Calculated properties

Within r²SCAN+rVV10, Sr2Rh4NiSb3 (space group P-4m2) is found to have a density of states within about 0.4 eV of the Fermi level of 0.709 states/eV per atom, a spin polarisation near the Fermi level of -14.03 % and a largest spin moment on one atom of 0.799 μB.
Within r2SCAN, LaPd (space group P21/m) is found to have a density of states within about 0.4 eV of the Fermi level of 0.747 states/eV per atom.
Within HSE06, the neutral V_Ga defect (8-fold site) in InGa2Sn (space group P4/nmm) (32-atom cell) (remark: doubtful) is found to have a density of states within about 0.4 eV of the Fermi level of 0.466 states/eV per atom.
Within LDA, the Ru_Ir defect in IrAl6Si2 (space group P31m) (1 in 6) (remark: doubtful) is found to have a density of states within about 0.4 eV of the Fermi level of 0.269 states/eV per atom.
The neutral Ir_La defect in La3IrNi2Sn3 (space group P31m) (27-atom cell) was studied in optB88-vdW, where its density of states within about 0.4 eV of the Fermi level equals 0.569 states/eV per atom.
Within PBEsol, the Sr_Ba defect (4-fold site) in Ba5Ga2Sb (space group Fmmm) (1 in 20) is found to have a density of states within about 0.4 eV of the Fermi level of 0.943 states/eV per atom.
The neutral H_i defect in RuAgO3 (space group Pmmm) (30-atom cell) was studied in r2SCAN, where its density of states within about 0.4 eV of the Fermi level equals 0.501 states/eV per atom.
The W_Nb defect (site 2 of 2) in Ti5Nb3CN7 (space group Cm) (1 in 6) was studied in r2SCAN, where its density of states within about 0.4 eV of the Fermi level equals 0.389 states/eV per atom.